Computed values

formula & system & method & remark & computed ΔE$_{g}$ on doping (host-like band edges) [eV] \\
\hline
Si (Fd-3m) with In on 0.781% of the Si sites (3.9×10²⁰ cm⁻³) & periodic array of neutral dopants, at the undoped r2SCAN lattice, no spin-orbit coupling & HSE06 on r2SCAN geometries & this method missed its lab check & -0.148 \\
rutile GeO$_{2}$ (P42/mnm) with W/(W+Ge) = 2.08% (7.5×10²⁰ cm⁻³) & periodic array of neutral dopants, undoped r2SCAN lattice, site symmetry mmm, no SOC & r²SCAN & the same calculation in HSE06 missed its lab check; another form is close in energy, and other methods may prefer it; dopant states pin the Fermi level, so the carrier count is an estimate & 0.101 \\
In2O3 (Ia-3) with P on 3.12% of the In sites (9.5×10²⁰ cm⁻³) & periodic array of neutral dopants, site beside 6 O, at the undoped r2SCAN lattice, site symmetry 2, no spin-orbit coupling & HSE06 on r2SCAN geometries & this method missed its lab check & -0.254 \\
InGaZnO4 (R3m) with S on 1.56% of the O sites (7.7×10²⁰ cm⁻³) & crystal with Ga and Zn in separate layers, periodic array of neutral dopants, site beside 1 Ga and 3 Zn, at the undoped r2SCAN lattice, site symmetry 3m, no spin-orbit coupling & LAK on r2SCAN geometries & the same calculation in HSE06 missed its lab check; another form is close in energy, and other methods may prefer it & -0.115 \\
2H-WS2 (P63/mmc) with N on 1% of the S sites (3.7×10²⁰ cm⁻³) & bulk layered crystal, periodic array of neutral dopants, at the undoped r2SCAN+rVV10 lattice, no spin-orbit coupling & LAK on r2SCAN+rVV10 geometries & the same calculation in HSE06 missed its lab check & -0.075 \\
SrTiO$_{3}$ in the cubic Pm-3m structure with 1.23% of the O atoms replaced by F (6.2×10²⁰ cm⁻³) & without spin-orbit coupling, periodic arrangement of neutral dopant atoms, undoped bulk r2SCAN cell dimensions & r²SCAN & the same calculation in HSE06 missed its lab check; forms that distort the whole host were lower & 0.079 \\
In-site-doped In$_{2}$O$_{3}$ (Ia-3) with [Sc]/([Sc] + [In]) = 1.56% (4.8×10²⁰ cm⁻³) & charge-neutral periodic doping, site bonded to 6 oxygen atoms, cell fixed to the undoped r2SCAN lattice, dopant site symmetry 2, no spin-orbit interaction & r²SCAN & the same calculation in HSE06 missed its lab check; another form is close in energy, and other methods may prefer it & 0.048 \\
InAs (F-43m) at a substitutional Sn doping level of 5.6×10²⁰ cm⁻³ (As-site dopant fraction x = 3.12%) & ordered neutral dopants, r2SCAN+rVV10 lattice parameters of the pristine host, spin-orbit coupling neglected & r²SCAN & the same calculation in HSE06 missed its lab check & -0.095 \\
AlP (F-43m) with a substitutional cadmium concentration of 1.5×10²¹ cm⁻³ (6.25% of the aluminum sublattice) & without spin-orbit coupling, periodic arrangement of neutral dopant atoms, undoped bulk r2SCAN cell dimensions & HSE06 on r2SCAN geometries & this method missed its lab check & -0.133 \\
α-Ga2O3 (R-3c) with Zr on 3.12% of the Ga sites (1.3×10²¹ cm⁻³) & periodic array of neutral dopants, at the undoped r2SCAN lattice, no spin-orbit coupling & TASK on r2SCAN geometries & the same calculation in HSE06 missed its lab check & 0.109 \\
γ-InSe:As (R3m) with 2% of Se replaced by As (3.4 × 10^20 cm^-3) & bulk vdW solid, neutral dopant array, 3-fold In-coordinated site in the lower half of the layer (z), undoped-host lattice parameters from r2SCAN+rVV10, site point group 3m, SOC off & r2SCAN on r2SCAN+rVV10 geometries & the same calculation in HSE06 missed its lab check; another form is close in energy, and other methods may prefer it & -0.057 \\
2H-MoS$_{2}$:Cl (P63/mmc, [Cl] = 3.7×10²⁰ cm⁻³, 1% of S sites) & bulk layered crystal, periodic neutral dopants, undoped r2SCAN+rVV10 lattice, site symmetry m, no SOC & LAK on r2SCAN+rVV10 geometries & not checked against measurements; another form is close in energy, and other methods may prefer it; other states lie between the host-like edges & -0.007 \\
2H-WSe$_{2}$:O (P63/mmc, [O] = 6.7×10²⁰ cm⁻³, 2.08% of Se sites) & bulk layered structure, periodically repeated neutral impurities, r2SCAN+rVV10 lattice of the pure host, spin-orbit coupling not included & r2SCAN on r2SCAN+rVV10 geometries & the same calculation in HSE06 missed its lab check & 0.000 \\
bulk GaN (P63mc) in which bismuth occupies 2.78% of the nitrogen positions (impurity density 1.2×10²¹ cm⁻³) & without spin-orbit coupling, periodic arrangement of neutral dopant atoms, undoped bulk r2SCAN cell dimensions & HSE06 on r2SCAN geometries & this method missed its lab check; other states lie between the host-like edges & 0.155 \\
γ-InSe:Zn (R3m) with 2% of In replaced by Zn (3.4 × 10^20 cm^-3) & bulk vdW solid, neutral dopant array, site coordinated by 3 Se plus 1 In in the lower half of the layer (z), undoped-host lattice parameters from r2SCAN+rVV10, site point group 3m, SOC off & TASK on r2SCAN+rVV10 geometries & the same calculation in HSE06 missed its lab check; another form is close in energy, and other methods may prefer it & -0.037 \\
α-phase Ga$_{2}$O$_{3}$ (R-3c) where Mo occupies 1.56% of the Ga sites, dopant density 6.5 × 10²⁰ cm⁻³ & without spin-orbit coupling, periodic arrangement of neutral dopant atoms, undoped bulk r2SCAN cell dimensions & TASK on r2SCAN geometries & not checked against measurements; other states lie between the host-like edges & 0.065 \\